Calculations on Bi2SeO6 [Ccce] with LDA (remark: doubtful) yield a hole eff. mass (directional harmonic avg.) of 1.351 m_e.
With r²SCAN, we obtain for ordered Sc0.5In0.5N [P3m1] a hole eff. mass (directional harmonic avg.) of 0.557 m_e.
Calculations on Na2TlPS4 [I-42m] with GGA-PBEsol (remark: doubtful) yield a hole eff. mass (directional harmonic avg.) of 0.728 m_e.
Calculations on MgAs2P2 [P21/c] with r2SCAN+rVV10 yield a hole eff. mass (directional harmonic avg.) of 0.297 m_e and a median optical excitation energy of 4.343 eV.
Calculations on HfS2 [R-3m] with r2SCAN+D3(BJ) yield a hole eff. mass (directional harmonic avg.) of 0.809 m_e.
With SCAN+rVV10, we obtain for SrCa5Ga4P8 [C2] a hole eff. mass (directional harmonic avg.) of 0.326 m_e.
With r²SCAN, we obtain for B5P2AsBi2 [P1] a hole eff. mass (directional harmonic avg.) of 0.326 m_e, a Voigt–Reuss–Hill shear modulus of 113.9 GPa, a Young's modulus E in the Hill approximation of 261.4 GPa, a VRH Poisson's ratio of 0.148, a polycrystalline longitudinal sound velocity of 6.411 km s⁻¹ and an aggregate shear-wave velocity V_S of 4.121 km s⁻¹.
With TASK, we obtain for ordered Sc0.4In0.2Ga0.4N [C2/m] a hole eff. mass (directional harmonic avg.) of 0.672 m_e.
Calculations on ordered Cs0.5Na2Li0.5Bi [P3m1] with TASK yield a hole eff. mass (directional harmonic avg.) of 0.781 m_e.
With r2SCAN+D3(BJ), we obtain for As2Te2S [C2/m] (remark: doubtful: the gap is so narrow that the bands may be inverted) a hole eff. mass (directional harmonic avg.) of 0.120 m_e.
With GFN1-xTB (tight binding), we obtain for B4PN3 [Imm2] a hole eff. mass (directional harmonic avg.) of 1.194 m_e and a Γ-point frequency of the computational cell's topmost phonon branch of 1217 cm-1.
With GGA-PBEsol, we obtain for Ca2AgAu3Si2S8 [P2] a hole eff. mass (directional harmonic avg.) of 0.454 m_e and a median optical excitation energy of 5.129 eV.
Calculations on La2BiSbO4Te2 [Amm2] with r²SCAN yield a hole eff. mass (directional harmonic avg.) of 0.822 m_e, a Γ-point frequency of the computational cell's topmost phonon branch of 508.3 cm-1 and a mixing energy relative to LaBiO2Te and LaSbO2Te in the I4mm structure of -13.14 meV/atom.
Calculations on HgZn2Te3 [Cc] with PBEsol+D3(BJ) yield a hole eff. mass (directional harmonic avg.) of 0.112 m_e.
Calculations on CsKPdH2 [I4mm] with LDA (remark: doubtful) yield a hole eff. mass (directional harmonic avg.) of 1.961 m_e.
With r2SCAN+D3(BJ)-ATM, we obtain for Sr2P2O7 [C2/m] (remark: doubtful) a hole eff. mass (directional harmonic avg.) of 2.726 m_e.
Calculations on Ag3AsSe4 [Pmn21] with r²SCAN (remark: doubtful) yield a hole eff. mass (directional harmonic avg.) of 1.583 m_e.
With r2SCAN+D3(BJ), we obtain for C7NH3Se [P1] (remark: doubtful) a hole eff. mass (directional harmonic avg.) of 0.505 m_e.
With HSE06+D3(BJ), we obtain for an isolated sheet of ThOHCl [R-3m] (N = 2 layers) (remark: doubtful) a hole eff. mass (directional harmonic avg.) of 4.498 m_e.
With AM05, we obtain for LiAlS2 [I-42d] a hole eff. mass (directional harmonic avg.) of 0.727 m_e.
Calculations on SrInAlTe4 [P4/nbm] with r²SCAN yield a hole eff. mass (directional harmonic avg.) of 0.609 m_e.
With r2SCAN+rVV10, we obtain for ordered In0.5Ga0.5S [P21/m] a hole eff. mass (directional harmonic avg.) of 0.600 m_e.
With HSE, we obtain for Pb2SnSTe2 [P3m1] (remark: doubtful) a hole eff. mass (directional harmonic avg.) of 0.175 m_e.
With r²SCAN, we obtain for BeZnS2 [Pmn21] (remark: doubtful) a hole eff. mass (directional harmonic avg.) of 0.733 m_e.
Calculations on ordered Al0.75In0.25Se [Cm] with LDA yield a hole eff. mass (directional harmonic avg.) of 0.306 m_e.
With r2SCAN+D3(BJ), we obtain for an isolated sheet of CdBr2 [R-3m] (N = 3 layers) (remark: doubtful) a hole eff. mass (directional harmonic avg.) of 0.941 m_e.
With r2SCAN+D3(BJ), we obtain for ScBiSb2Se6 [Cm] a hole eff. mass (directional harmonic avg.) of 0.458 m_e.
Calculations on Se3S5 [P1] with rev-vdW-DF2 (remark: doubtful) yield a hole eff. mass (directional harmonic avg.) of 0.322 m_e.
With r²SCAN, we obtain for Ga2AlP2Sb [Imm2] (remark: doubtful) a hole eff. mass (directional harmonic avg.) of 0.217 m_e.
With r²SCAN, we obtain for NaSe [P63/mmc] a hole eff. mass (directional harmonic avg.) of 0.689 m_e, a Voigt–Reuss–Hill shear modulus of 14.06 GPa, a Young's modulus E in the Hill approximation of 35.58 GPa, a C11 of 48.02 GPa, a C12 of 22.31 GPa and a C13 of 9.80 GPa.
Calculations on SnZnSeTe [P63mc] with optB86b-vdW+U yield a hole eff. mass (directional harmonic avg.) of 0.199 m_e.
With r2SCAN+SOC, we obtain for Rb2CuAuCl2Br4 [I4/mmm] a hole eff. mass (directional harmonic avg.) of 0.269 m_e.